Compound & Symmetry & Case & Functional & Remark & Computed band gap Eg [eV] \\
\hline
Sc2Ru3Ir & R-3m & on the lattice of Sc2Fe3Ir & HSE06 & - & 0.00 \\
MgTlO6I & P312 & external pressure of 8 GPa & HSE06 & - & 2.46 \\
Ga4Al2N4SbP & Cm & - & PBEsol & - & 0.00 \\
Y2ZnIn & Fm-3m & under biaxial strain of +1.5% in the (110) plane, other dimensions fixed & vdW-DF-cx & - & 0.00 \\
aluminum arsenate (AlAsO4) & P2/c & - & DD-RSH-CAM+SOC & - & 6.53 \\
MgBe7S5Se3 & P3m1 & - & PBEsol & - & 2.24 \\
Ca4Pt2FeNiN2 & I4/mmm & +1.6% biaxial strain in the (001) plane & HSE06 & doubtful & 0.00 \\
RbNaZn2Sb2 & P-3m1 & - & evGW0@PBEsol & - & 1.20 \\